Simulation summary

r2SCAN+SOC predicts that Ag$_2$AuSn [Cmcm] has a density of states within about 0.4 eV of the Fermi level of 0.312 states/eV per atom.
HSE predicts that the (11-20) surface of SrCaCu2P2 [P-3m1] (8.0 Å film) has a theoretical band gap of 1.34 eV.
r²SCAN gives a C$_{i}^{×}$ center in CGe$_{14}$Sn [P3m1] (48-atom host supercell) a largest shift of a host atom of 0.934 Å.
LDA gives CaWO$_4$ (calcium tungstate) [P2/c] a formation energy of -2.98 eV per atom. Experiment gives CaWO4 (I41/a) a formation enthalpy of -1645.2 kJ/mol (single crystal, 298 K).
GGA-PBEsol predicts that the (100) surface of In4GaAs5 [I-4] (9.5 Å film) has a surface energy of 0.77 J/m².
r²SCAN predicts that delta-Al$_3$Ni$_2$(11-20) (thickness t = 4.0 Å) has a mean distance to the nearest neighbour of 2.400 Å, a distance between the film's outermost nuclei of 2.163 Å and a shortest distance between two atoms of 2.386 Å.
HSE06+D3(BJ) gives MoTaTe$_4$ [Pmn2$_1$] a density of states within about 0.4 eV of the Fermi level of 0.321 states/eV per atom.
PET-OMAD-S (machine-learned potential) gives a Ga$_{Al}$ center in AlPd$_9$Ti$_2$ [P4/mmm] (1 out of 4) a substitution energy of 0.56 eV.